CoPd in P4/mmm, no. 123, antiferromagnetic order between adjacent (110) planes
functional: DFT-PBE
density of states within about 0.4 eV of the Fermi level: 2.155 states/eV per atom
largest spin moment on one atom: 1.490 μB
energy relative to the ferromagnetic start: 319.6 meV per Co atom
measured: CoPd (phase not stated): ordered moment 1.97 μB (for Co, neutron diffraction)

Ba₂BiTaO₆ in P4/mmm, no. 123
functional: DFT-r2SCAN
volume: 15.8 Å³ per atom